Crystal; Space group; System; Method; Remark; Result
Sc3In2AlN6; P-3m1; Al(Sc)[0] (site 1 of 2), 36-atom supercell; DFT (r2SCAN); -; "mean radial displacement of the defect's first coordination shell (positive outward) -0.108 Å; maximum atomic displacement in the host lattice 0.121 Å"
NbRh; Pmma; Ni substituting for Rh (site 2 of 2), 1 in 12; DFT (r2SCAN); doubtful: the cell, or its vacuum, may be too small for this result; average nearest-neighbor distance at the 12-coordinate dopant site 2.784 Å
Sn2PtS6; C2/m; nanosheet, 1-layer slab; rev-vdW-DF2; -; ΔHf -0.43 eV atom⁻¹
Hf2CSe; R3m; -; DFT (PBEsol); -; frequency of the lowest Γ-point optical mode (negative values denote imaginary frequencies) 138.8 cm-1
TiIrCoGe; I-4m2; (1 0 0) surface plane, 7.7 Å thick film; r²SCAN+rVV10; -; surface energy γ 2.69 J m-2
Sn2AsTe; R-3m; -; DFT (PBEsol); -; ΘD (elastic) 162.9 K
MgHgS2; Pna21; (1 0 0) surface plane, 7.1 Å thick film; TASK; -; ionisation energy 6.33 eV
Sc3Rh2Ag; P4/mmm; -; r²SCAN+D3(BJ)-ATM; -; average volume per atom 17.5 Å³/atom
Zr3CoSi2; Pnma; (0 0 1) surface plane, 10.3 Å thick film; DFT (PBEsol); -; theoretical band gap Eg 0.00 eV
PuPd2Si2; Fmmm; N(i)[0], 30-atom supercell; DFT (PBEsol); -; "electronic density of states near the Fermi level (within about 0.4 eV) 1.572 states/eV per atom; DOS spin polarization near EF 0.46 %; net μ_spin per cell 0.350 μB; maximum local spin moment 4.866 μB"
Y2Pd4ZnSi3; P-4m2; Cd(Zn), 1/4 substitution; hybrid DFT (HSE06); -; electronic density of states near the Fermi level (within about 0.4 eV) 0.426 states/eV per atom
HfTiMoPd; P4mm; (110) surface, 6.8 Å film; hybrid DFT (HSE06); -; electronic density of states near the Fermi level (within about 0.2 eV) 0.531 states/eV per atom
HgZn2SSe2; Pm; Al substituting for Zn (site 2 of 4), 1 in 8; DFT (r2SCAN); -; "a 7.013 Å; length of lattice vector b 4.056 Å; unit-cell parameter c 10.16 Å; average nearest-neighbor distance at the 4-coordinate dopant site 2.375 Å; relative change in mean atomic volume 1.512 %"
InGa2As2Sb; Imm2; (100) surface, 6.3 Å film; PBEsol+D3(BJ); doubtful: it includes the strain energy of another functional's geometry; surface energy γ 0.82 J m-2
Au5Zn4Ge; P4/mmm; (110) surface, 9.1 Å film; DFT (r2SCAN); -; surface energy γ 0.70 J m-2
Cu2InSn; Pmc21; -; vdW-DF-cx; -; electronic density of states near the Fermi level (within about 0.4 eV) 0.336 states/eV per atom